Calculated properties

Task: estimate the r2SCAN+rVV10 result for CdSnGeO₂Br₂ in Cm (remark: doubtful: the cell and its end members may not have kept one structure).
Answer: energy relative to the composition-weighted average of CdSn₂O₂Br₂ and CdGe₂O₂Br₂ in their C2/m forms 2.570 meV atom⁻¹